Computed values

## PrAuAl [Pnma]
r2SCAN meta-GGA results
theoretical density: 8.94 g/cm3
ΔE vs. competing phases: -6 meV/atom
DOS at EF: 0.75 per eV per atom

## In2S3 [R-3m, No. 166]
r2SCAN+rVV10 results
E_f: -0.74 eV atom⁻¹
experiment: In2S3 (I41/amd): formation enthalpy = -355.8 kJ/mol (298 K)

## CuRb3O2F2 [Cmcm, No. 63]
r2SCAN+rVV10 results
E_f: -2.01 eV atom⁻¹

## ZnCd2MgSb4 [Pc, No. 7]
r2SCAN meta-GGA results
B0: 47 GPa